Computed values

[PBE0] ferroelectric orthorhombic HfO2, silicon-strontium pair (Si(Hf)–Sr(Hf)): pair binding energy (positive means attraction) for Si(Hf)× + Sr(Hf)′′ -> (Si(Hf)-Sr(Hf))′′ = 0.87 eV